Al₂AcSi₂ (P3̄m1, No. 164); PBEsol; line resistivity at 8 nm linewidth and 300 K (square cross-section): 25.5 uOhm cm
LuLiTe₂ (P3̄m1, No. 164), temperature: 600, bands: hse06, doping: 20; Boltzmann transport with scattering in proportion to the density of states (r2SCAN's bands fitted to HSE06's, with spin-orbit coupling); Seebeck coefficient α with DOS-proportional scattering at an n-type carrier density of 10²⁰ cm⁻³ and 600 K: -198 μV K⁻¹; S (p = 10²⁰ cm⁻³, T = 600 K, τ⁻¹ ∝ DOS): 99 μV K⁻¹
BeS₂ (Pa3̄, No. 205); LDA; 1/α at 30.4 nm (TDDFT): 305.8 nm; 1/α at 58.4 nm (TDDFT): 11.6 nm; TD-DFT reflectivity R at λ = 30.4 nm: 0.47 %; TD-DFT reflectivity R at λ = 58.4 nm: 23.1 %; ratio of the absorption depth at 30.4 nm to that at 58.4 nm: 26.3
Sn₅Sr₁₉Te₂₄ (Pm, No. 6), gap: HSE06, wavelength: 589, thickness: 500; r2SCAN+rVV10; theoretical Kane parameter E_p for the transition across the lowest direct bandgap: 1.64 eV
VScB₄ (Pmmm, No. 47); r²SCAN; maximum local moment m_max: 0.82 μB; J_s: 0.00 T; absolute DOS spin polarization at E_F: 0.0 %; ferromagnetic stabilization energy relative to the lowest competing magnetic order: -29 meV per magnetic atom
Ca₂Na₂NF₃ (R3̄m, No. 166); r²SCAN; atomic volume: 14 Å³/atom
NaSbF6 (Fm-3m); r2SCAN+rVV10; density: 3.05 g/cm^3; energy relative to competing phases: 21 meV atom⁻¹; cohesive energy per atom: 3.89 eV atom⁻¹
K₂NbO₄H (P1, No. 1); HSE06; theoretical direct band gap: 3.83 eV
Mo₂SBr₂ (Cmcm, No. 63); G0W0 with spin-orbit coupling; theoretical band-gap energy: 1.8 eV [expt.: band gap 1.64 eV (single crystal, direct, freshly cleaved bulk crystal surface, p-type, scanning tunneling spectroscopy)]
Ag₃Pt (Pm3̄m, No. 221); r²SCAN; density: 12.95 g/cm^3; energy relative to competing phases: 27 meV atom⁻¹; cohesive energy per atom: 3.59 eV atom⁻¹; density of states at the Fermi level: 0.30 per eV per atom
MoVH₃ (P4/nmm, No. 129); r²SCAN; atomic volume: 8 Å³/atom
RhBe3Zn2 (R3m), no spin; r²SCAN; atomic volume: 11 Å³/atom
Al₂PtMn (I4/mmm, No. 139); r²SCAN; atomic volume: 14 Å³/atom
In₂Nb₃Hf₂Lu (P4/mmm, No. 123); PET-MAD, harmonic (on a structure that the potential relaxed and DFT didn't); lowest Γ-point optical phonon frequency from a machine-learned potential (negative if imaginary): 39 cm^-1; highest zone-centre mode wavenumber from an ML force field neglecting LO/TO splitting: 201 cm^-1; lowest phonon frequency at cell-doubling wavevectors from a machine-learning potential (negative if imaginary): 20 cm^-1; MLIP minimum phonon frequency ω_min (negative if imaginary, otherwise 0): 0 cm^-1; maximum phonon frequency (machine-learning potential): 201 cm^-1; first moment of the normalised phonon DOS from a machine-learned potential: 116 cm^-1
ZrLi₈O₆ (R3̄, No. 148); a calculation of effective masses (r2SCAN on HSE06's structure, without spin-orbit coupling); mean hole effective mass m_h*: 3.06 m0; DOS effective mass of electrons m_de: 10.06 m0; effective electron mass m_n* in the direction of lowest mass: 2.21 m0; heaviest principal electron mass: 9.63 m0; energy separation to the next conduction band at the CBM: 0.25 eV; valence-band DOS effective mass: 4.74 m0
lizardite (Mg₃Si₂O₉H₄) (P31m, No. 157); HSE06; theoretical direct band gap: 6.28 eV
ZnPb₂TeO₆ (Fm3̄m, No. 225); r²SCAN; atomic volume: 13 Å³/atom
Ti₂Mg₂C (P3̄m1, No. 164); PBEsol; phonon-limited electrical resistivity at 300 K in the lowest-resistivity direction: 12.96 uOhm cm; resistivity anisotropy ρ_max/ρ_min: 3.25; resistivity due to phonon scattering at 77 K, calculated with Ziman's formula: 1.60 uOhm cm; temperature coefficient of the phonon-limited resistivity at 300 K: 0.41 % per K; Drude scattering time τ at 300 K: 22.0 fs; DFT-PBEsol intraband plasma frequency: 3.63 eV
HfBBr (R3m, No. 160); r2SCAN+rVV10; formation energy per atom: -1.2 eV atom⁻¹
GaZnCa (Imm2, No. 44), wavelength: 633, thickness: 10; PBEsol; minimum plasma energy over polarizations: 3.71 eV; reflectance at 633 nm: 66 %; localized surface plasmon resonance quality factor −ε_1/ε_2 at 633 nm: 0.40; L* colour parameter: 83; CIELAB red–green component: 1; CIELAB b*: 6
ZnBa₂TeO₆ (Fm3̄m, No. 225); a learned potential, harmonic, on a structure that the potential relaxed and DFT didn't; lowest Γ-point optical phonon frequency from a machine-learned potential (negative if imaginary): 130 cm^-1; highest zone-centre mode wavenumber from an ML force field neglecting LO/TO splitting: 746 cm^-1; lowest phonon frequency at cell-doubling wavevectors from a machine-learning potential (negative if imaginary): 85 cm^-1; MLIP minimum phonon frequency ω_min (negative if imaginary, otherwise 0): 0 cm^-1; maximum phonon frequency (machine-learning potential): 752 cm^-1; first moment of the normalised phonon DOS from a machine-learned potential: 313 cm^-1
RbBr₃ (P4/mmm, No. 123); r2SCAN+rVV10; magnetic moment: 0.0 Bohr magnetons per atom
GaAu₃Sb₂ (P6̄2m, No. 189); r2SCAN+rVV10; formation energy per atom: 0.0 eV atom⁻¹
OsTiS (F4̄3m, No. 216); PBEsol; density: 9.53 g/cm^3; density of states at the Fermi level: 0.10 per eV per atom